FE BaTiO3 (tetragonal, P4mm, (001) orientation) between the Ir-terminated faces of two IrAl(001) electrodes shorted together, 17 cation planes thick, ending in BaO, CsCl-type IrAl strained to fit the film, abrupt single-domain model, at the interface that the polarization points toward
functional: r²SCAN+rVV10
remark: not checked against measurements; the electrode is strained by up to 6.2%
N_contacts/A for Ba(film)–Ir(electrode): 31.8 per nm²
shortest Ba(film)–Ir(electrode) distance: 3.17 Å
average contact length d_avg from barium in the film to iridium in the electrode: 4.01 Å